Simulation summary

wurtzite aluminium nitride (P6₃mc, No. 186), zirconium incorporated on the aluminum sublattice adjacent to carbon incorporated on the nitrogen sublattice (ZrAl–CN), charge -1, spin 1/2, about Cs symmetry, nucleus: Al with 4 N at 1.86 to 1.91 Å, 3.01 Å from the atom with the most spin by HSE06 → e²qQ/h of ²⁷Al -2.15 MHz, EFG asymmetry parameter η 0.08, Voronoi atomic spin population ρ 0.018 electrons, s-projected spin magnetization within the atom's PAW sphere 0.003 electrons, Nd↑ − Nd↓ in the atom's PAW sphere 0.006 electrons